Computed values

Calculations on a Zn atom (neighbours O at 1.96, 1.96 and 1.99 Å; H at 1.60 Å; nearest metal Ga at 2.91 Å; 1.6 Å from the defect) at an O vacancy holding two H (charge 0; as two H on metals; the missing O was bonded to 3 In and 1 Zn; nearest metals Zn at 1.9 Å, In at 2.2 Å, In at 2.2 Å, In at 2.3 Å and Zn at 3.0 Å) in amorphous InGaZnO₄ with DFT-r2SCAN (remark: not checked against measurements; a learned potential made the glass; with the core hole its sign may differ) yield an initial-state Zn 1s binding-energy shift (relative to its element's mean in the defect-free film) of 0.77 eV and an initial-state Zn 1s binding-energy shift (relative to the same atom without the defect) of 0.54 eV. With DFT-r2SCAN, we obtain for a Zn atom (bonded to 4 O; 3.12 Å from the defect) at an O vacancy holding one H (charge +1; as H on metal; the missing O was bonded to 2 In and 2 Zn; nearest metals In at 2.1 Å, Zn at 2.2 Å, In at 2.5 Å, Zn at 2.7 Å and Zn at 2.7 Å) in a-InZnO (In:Zn = 1:3) (remark: not checked against measurements; a learned potential made the glass; without the cell's charged background, about 0.2 eV higher per unit of positive charge; with the core hole its sign may differ) an initial-state Zn 1s binding-energy shift (relative to its element's mean in the defect-free film) of 0.67 eV and an initial-state Zn 1s binding-energy shift (relative to the same atom without the defect) of 0.08 eV. Calculations on a Zn atom (neighbours O at 1.89, 1.90, 1.95 and 1.98 Å; nearest metal Zn at 2.70 Å; 2.35 Å from the defect) at an O vacancy (charge +2; the missing O was bonded to 2 In and 1 Zn; nearest metals In at 2.2 Å, Zn at 2.4 Å, In at 2.4 Å, In at 3.1 Å and Zn at 3.2 Å) in amorphous indium gallium zinc oxide with an atomic ratio of In:Ga:Zn = 2:1:1 with DFT-r2SCAN (remark: not checked against measurements; a learned potential made the glass; without the cell's charged background, about 0.2 eV higher per unit of positive charge; with the core hole its sign may differ) yield an initial-state Zn 1s binding-energy shift (relative to its element's mean in the defect-free film) of 0.30 eV and an initial-state Zn 1s binding-energy shift (relative to the same atom without the defect) of 0.38 eV. Calculations on a Zn atom (bonded to 4 O; 3.21 Å from the defect) at an O vacancy holding two H (charge +2; as one H on metal and a hydroxyl; the missing O was bonded to 1 Ga and 2 Zn; nearest metals Ga at 1.8 Å, Zn at 1.9 Å, Zn at 2.9 Å, Ga at 3.3 Å and Zn at 3.4 Å) in amorphous In-Ga-Zn oxide (In:Ga:Zn = 1:1:4) with DFT-r2SCAN (remark: not checked against measurements; a learned potential made the glass; without the cell's charged background, about 0.2 eV higher per unit of positive charge; with the core hole its sign may differ) yield an initial-state Zn 1s binding-energy shift (relative to its element's mean in the defect-free film) of 0.17 eV and an initial-state Zn 1s binding-energy shift (relative to the same atom without the defect) of -0.04 eV. Calculations on a Zn atom (bonded to 4 O; to 5 O without the defect; 2.57 Å from the defect) at an O vacancy holding one H (charge -1; as H on metal; the missing O was bonded to 2 In and 1 Zn; nearest metals In at 1.6 Å, In at 2.1 Å, In at 2.2 Å, Zn at 2.6 Å and Zn at 3.1 Å) in amorphous In-Ga-Zn oxide (In:Ga:Zn = 3:1:1) with DFT-r2SCAN (remark: not checked against measurements; a learned potential made the glass; it may ionize in a larger cell; metals trap two of the electrons, and in HSE06 such forms are almost never as stable as charge +1; without the cell's charged background, about 0.2 eV higher per unit of positive charge; with the core hole its sign may differ) yield an initial-state Zn 1s binding-energy shift (relative to its element's mean in the defect-free film) of 0.60 eV and an initial-state Zn 1s binding-energy shift (relative to the same atom without the defect) of 0.46 eV. Calculations on a Zn atom (bonded to 3 O; to 4 O without the defect; 2.56 Å from the defect) at an O vacancy holding two H (charge +2; as one H on metal and a hydroxyl; the missing O was bonded to 3 In and 1 Zn; nearest metals In at 2.0 Å, Zn at 2.1 Å, In at 2.3 Å, In at 2.7 Å and Ga at 3.1 Å) in amorphous indium gallium zinc oxide with an atomic ratio of In:Ga:Zn = 4:2:3 with DFT-r2SCAN (remark: not checked against measurements; a learned potential made the glass; without the cell's charged background, about 0.2 eV higher per unit of positive charge; with the core hole its sign may differ) yield an initial-state Zn 1s binding-energy shift (relative to its element's mean in the defect-free film) of 0.90 eV and an initial-state Zn 1s binding-energy shift (relative to the same atom without the defect) of 1.03 eV. Calculations on a Zn atom (bonded to 5 O; 3.46 Å from the defect) at interstitial H (charge -1; as H on metal; nearest metals In at 1.8 Å, In at 1.9 Å, Ga at 3.1 Å, Ga at 3.3 Å and In at 3.3 Å) in amorphous In-Ga-Zn oxide (In:Ga:Zn = 10:1:1) with DFT-r2SCAN (remark: not checked against measurements; a learned potential made the glass; usually not the lowest form at this charge; includes a lasting rearrangement of the glass; without the cell's charged background, about 0.2 eV higher per unit of positive charge; with the core hole its sign may differ) yield an initial-state Zn 1s binding-energy shift (relative to its element's mean in the defect-free film) of -0.46 eV and an initial-state Zn 1s binding-energy shift (relative to the same atom without the defect) of -0.06 eV. Calculations on a Zn atom (bonded to 4 O; 3.43 Å from the defect) at an O vacancy (charge 0; the missing O was bonded to 2 In and 2 Zn; nearest metals Zn at 1.6 Å, In at 2.0 Å, Zn at 2.1 Å, In at 2.3 Å and Zn at 3.4 Å) in a-InZnO (In:Zn = 1:1) with DFT-r2SCAN (remark: not checked against measurements; a learned potential made the glass; it may ionize in a larger cell; with the core hole its sign may differ) yield an initial-state Zn 1s binding-energy shift (relative to its element's mean in the defect-free film) of 0.18 eV and an initial-state Zn 1s binding-energy shift (relative to the same atom without the defect) of 0.12 eV. With DFT-r2SCAN, we obtain for a Zn atom (bonded to 4 O; 3.69 Å from the defect) at an O vacancy holding one H (charge +1; as H on metal; the missing O was bonded to 3 Ga; nearest metals Ga at 1.7 Å, Ga at 2.0 Å, Ga at 2.7 Å, Zn at 3.2 Å and Zn at 3.2 Å) in a-GaZnO (Ga:Zn = 1:1) (remark: not checked against measurements; a learned potential made the glass; without the cell's charged background, about 0.2 eV higher per unit of positive charge; with the core hole its sign may differ) an initial-state Zn 1s binding-energy shift (relative to its element's mean in the defect-free film) of -0.09 eV and an initial-state Zn 1s binding-energy shift (relative to the same atom without the defect) of -0.17 eV. Calculations on a Zn atom (bonded to 4 O; 3.17 Å from the defect) at an O vacancy (charge 0; the missing O was bonded to 1 Ga and 2 Zn; nearest metals Ga at 1.5 Å, Zn at 1.6 Å, Zn at 1.7 Å, Zn at 3.2 Å and Ga at 3.3 Å) in amorphous indium gallium zinc oxide with an atomic ratio of In:Ga:Zn = 1:1:2 with DFT-r2SCAN (remark: not checked against measurements; a learned potential made the glass; with the core hole its sign may differ) yield an initial-state Zn 1s binding-energy shift (relative to its element's mean in the defect-free film) of 0.03 eV and an initial-state Zn 1s binding-energy shift (relative to the same atom without the defect) of 0.04 eV. With DFT-r2SCAN, we obtain for a Zn atom (bonded to 4 O; 3.58 Å from the defect) at interstitial H (charge -1; as H on metal; nearest metals Zn at 1.6 Å, In at 2.0 Å, Zn at 2.3 Å, Zn at 2.8 Å and In at 3.3 Å) in a-InZnO (In:Zn = 1:2) (remark: not checked against measurements; a learned potential made the glass; usually not the lowest form at this charge; without the cell's charged background, about 0.2 eV higher per unit of positive charge; with the core hole its sign may differ) an initial-state Zn 1s binding-energy shift (relative to its element's mean in the defect-free film) of -0.39 eV and an initial-state Zn 1s binding-energy shift (relative to the same atom without the defect) of 0.02 eV. With DFT-r2SCAN, we obtain for a Zn atom (bonded to 4 O; 3.20 Å from the defect) at an O vacancy holding two H (charge 0; as two H on metals; the missing O was bonded to 2 Ga and 1 Zn; nearest metals Ga at 1.7 Å, Zn at 1.9 Å, Ga at 2.9 Å, Zn at 3.4 Å and Zn at 3.6 Å) in a-GaZnO (Ga:Zn = 1:5) (remark: not checked against measurements; a learned potential made the glass; includes a lasting rearrangement of the glass; with the core hole its sign may differ) an initial-state Zn 1s binding-energy shift (relative to its element's mean in the defect-free film) of -0.42 eV and an initial-state Zn 1s binding-energy shift (relative to the same atom without the defect) of -0.43 eV. Calculations on a Zn atom (bonded to 4 O; 3.07 Å from the defect) at an O vacancy holding two H (charge +2; as one H on metal and a hydroxyl; the missing O was bonded to 1 In, 1 Ga and 2 Zn; nearest metals Ga at 1.7 Å, Zn at 2.1 Å, Zn at 2.3 Å, In at 2.8 Å and Ga at 3.5 Å) in amorphous indium gallium zinc oxide with an atomic ratio of In:Ga:Zn = 1:3:2 with DFT-r2SCAN (remark: not checked against measurements; a learned potential made the glass; without the cell's charged background, about 0.2 eV higher per unit of positive charge; with the core hole its sign may differ) yield an initial-state Zn 1s binding-energy shift (relative to its element's mean in the defect-free film) of 0.04 eV and an initial-state Zn 1s binding-energy shift (relative to the same atom without the defect) of 0.10 eV. Calculations on a Zn atom (bonded to 5 O; 2.64 Å from the defect) at interstitial H (charge -1; as a hydroxyl; nearest metals Ga at 2.3 Å, Zn at 2.4 Å, Zn at 2.5 Å, Zn at 2.6 Å and Zn at 2.6 Å) in amorphous indium gallium zinc oxide with an atomic ratio of In:Ga:Zn = 1:3:6 with DFT-r2SCAN (remark: not checked against measurements; a learned potential made the glass; metals trap two of the electrons, and in HSE06 such forms are almost never as stable as charge +1; includes a lasting rearrangement of the glass; without the cell's charged background, about 0.2 eV higher per unit of positive charge; with the core hole its sign may differ) yield an initial-state Zn 1s binding-energy shift (relative to its element's mean in the defect-free film) of -0.13 eV and an initial-state Zn 1s binding-energy shift (relative to the same atom without the defect) of -0.31 eV. Calculations on a Zn atom (bonded to 4 O; 1.91 Å from the defect) at an O vacancy (charge +2; the missing O was bonded to 4 Zn; nearest metals Zn at 1.9 Å, Zn at 2.0 Å, Zn at 2.1 Å, Zn at 2.5 Å and Zn at 2.9 Å) in a-InZnO (In:Zn = 1:5) with DFT-r2SCAN (remark: not checked against measurements; a learned potential made the glass; without the cell's charged background, about 0.2 eV higher per unit of positive charge; with the core hole its sign may differ) yield an initial-state Zn 1s binding-energy shift (relative to its element's mean in the defect-free film) of 0.32 eV and an initial-state Zn 1s binding-energy shift (relative to the same atom without the defect) of 0.06 eV. With DFT-r2SCAN, we obtain for a Zn atom (bonded to 4 O; 2.74 Å from the defect) at interstitial H (charge +1; as a hydroxyl; nearest metals Zn at 2.3 Å, Zn at 2.3 Å, Zn at 2.7 Å, Zn at 2.7 Å and Ga at 2.8 Å) in amorphous indium gallium zinc oxide with an atomic ratio of In:Ga:Zn = 2:1:3 (remark: not checked against measurements; a learned potential made the glass; without the cell's charged background, about 0.2 eV higher per unit of positive charge; with the core hole its sign may differ) an initial-state Zn 1s binding-energy shift (relative to its element's mean in the defect-free film) of 0.29 eV and an initial-state Zn 1s binding-energy shift (relative to the same atom without the defect) of 0.33 eV.